Calculated properties

Pb4SnSe3Te2 [R3m, #160]
functional: PET-OMat-S (machine-learned potential)
remark: without LO-TO splitting
highest Γ-point phonon frequency: 144 cm⁻¹

Cd4Bi2O [I4/mmm, #139]
functional: r2SCAN
volume per atom: 23.9 Å³/atom

ScZn2 [P-62m, #189]
functional: r2SCAN+SOC
formation enthalpy: -0.40 eV atom⁻¹

NbV3Pd8 [C2/m, #12], cell parameters taken from Ta3NbPd8
functional: r2SCAN
near-Fermi-level density of states (DOS, window half-width ≈ 0.4 eV): 0.826 states/eV per atom
degree of spin polarisation around EF: 21.16 %
highest spin moment of any atom: 1.709 μB

ZrAuZn4 [P6/mmm, #191], -0.8% isotropic strain within the (11-20) plane
functional: HSE06
volume per atom: 16.1 Å³/atom

CaScCu2Pb2 [P-3m1, #164]
functional: HSE06
near-Fermi-level density of states (DOS, window half-width ≈ 0.2 eV): 0.345 states/eV per atom

BaSc2ZnSe5 [I4/mcm]
functional: PBEsol
lowest ω_opt(Γ) (< 0 if imaginary): 47.96 cm⁻¹

HfSSe [P3m1, #156], -1.6% isotropic strain within the (0001) plane
functional: HSE06+D3(BJ)
calculated Eg^dir: 1.671 eV
E_strain: 6.534 meV per atom
mean biaxial stress (tension positive): -2.928 GPa